First-principles data

At the rev-vdW-DF2 level, CH2CHCHCCH2 adsorbate on Al/Cu-terminated η2-CuAl(001) slab (axes b < c < a) (remark: this method missed its lab check on binding energies) shows a harmonic Gibbs free energy of adsorption at 10 Pa and 200 °C of -1.08 eV, a harmonic Gibbs free energy of adsorption at 10 Pa and 300 °C of -0.77 eV and a harmonic Gibbs free energy of adsorption at 10 Pa and 400 °C of -0.47 eV.